DFT results

## Mo2Ta3W, (100)-oriented film, about 9 Å thick (on the ordered crystal's own axes), with Ru for the outermost Mo
HSE06 hybrid DFT results
calculated band gap: 0.00 eV

## S3SbSc (space group P21/m)
r2SCAN+D3(BJ) results
calculated band gap: 0.88 eV

## Ca3ZnPS2Cl (space group Immm)
HSE06 hybrid DFT results
calculated band gap: 1.24 eV

## OPdSc3, (100)-oriented film, about 9 Å thick (on the ordered crystal's own axes), with Bi for the outermost Sc
HSEsol+SOC results
calculated band gap: 0.00 eV

## monoclinic NaNiO2, (100) surface plane, 7.5 Å film
DFT-LDA results
calculated band gap: 0.00 eV

## AlAu2La2 (space group P4/mbm), (101) surface plane, 10.8 Å film
r2SCAN+D3(BJ)+SOC results
calculated band gap: 0.00 eV

## Sc3NiGa3Ge2 (space group P-62m)
DFT-LDA results
calculated band gap: 0.00 eV

## Cu2InSn (space group Pmmn), (100) surface, 8.2 Å film
HISS+SOC results
calculated band gap: 0.00 eV

## Mo3S4Se4W (space group Cm)
HISS+SOC results
calculated band gap: 1.45 eV

## perovskite GdO3V
r2SCAN+SOC results
remark: not the ground state
calculated band gap: 0.00 eV

## Rb4K2AsBi (space group P3m1)
MN12-SX results
calculated band gap: 0.26 eV

## AgAl4Au3La2 (space group P-4m2)
HSEsol results
calculated band gap: 0.00 eV

## CuScSe2, (110)-oriented film, about 11 Å thick (on the ordered crystal's own axes), with Te for the outermost Se
DFT (PBEsol) results
calculated band gap: 0.72 eV

## Au5Ta, (10-10)-oriented film, about 13 Å thick ({11-20} on the underlying hexagonal axes), with Cu for the outermost Au
HSE06 hybrid DFT results
calculated band gap: 0.00 eV

## Bi2GaHf6 (space group P-62m), (10-10) surface plane, 6.6 Å film
HSE12s results
calculated band gap: 0.00 eV

## IrMgSc2 (space group Fm-3m), (110) surface plane, 11.7 Å film
HSE06 hybrid DFT results
calculated band gap: 0.00 eV